[r²SCAN] Sc2Ru3Si4 (C2/c): interband ε2 averaged over 800–2500 nm = 17
[r2SCAN+rVV10] TaMoTe4 (Pmn21): interband ε2 averaged over 800–2500 nm = 17
[r²SCAN] ScFeNiP2 (I-4m2): interband ε2 averaged over 800–2500 nm = 26
[r²SCAN] Ta2PtC (No. 166): interband ε2 averaged over 800–2500 nm = 33
[r²SCAN] SrNi4Si6 (No. 121): interband ε2 averaged over 800–2500 nm = 33
[r²SCAN] ScPt2Cu (No. 139): interband ε2 averaged over 800–2500 nm = 18
[r²SCAN] Ta2VPtN (P4/mmm): interband ε2 averaged over 800–2500 nm = 33
[r²SCAN] BaPtZn2P (No. 107): interband ε2 averaged over 800–2500 nm = 9.1